Computed values

Ba3Rh2O9 (R-3c), (10-14) surface by r2SCAN meta-GGA -> surface energy 0.6 J/m2
La2Lu3YMoSb2 (P-6m2), (21-30) surface by r2SCAN meta-GGA -> surface energy 0.9 J/m2
SrNi2P4 (I4/mmm), (110) slab, non-spin-polarized by r2SCAN meta-GGA -> surface energy 0.7 J/m2
Li2Ba2AsP (Pmmn), (012) surface by r2SCAN meta-GGA -> surface energy 0.6 J/m2
TlAgZn2Se4 (I-42m), (102) slab by r2SCAN meta-GGA -> surface energy 0.3 J/m2
Sc2ZrO4 (Cmcm), (001) slab by r2SCAN meta-GGA -> surface energy 1.3 J/m2
BeZnGe2As4 (P-42c), (102) surface by r2SCAN meta-GGA -> surface energy 0.8 J/m2
Ag3GeO4 (P-43n), (100) slab by r2SCAN meta-GGA -> surface energy 0.6 J/m2